## amorphous In2O3, reaction In-O + H2 → In-H + H-O of one molecule with one In-O bond, at one 2.13 Å bond picked for a low transition state, with the attacked In bonded to 5 O, and the leaving O to 4 In at angles of 102°, 112° and 141° to the bond, with the molecule beside it, before it reacts
r2SCAN+rVV10 results
remark: a learned potential made the glass; other bonds change too
leaving-group distance d(In–O_lg) at the attacked In: 3.40 Å
In(attacked)–H(attacking, from the molecule) distance: 2.87 Å
distance between the molecule's attacking and transferred hydrogen atoms: 0.76 Å
d(O_leaving–H_transferred): 2.18 Å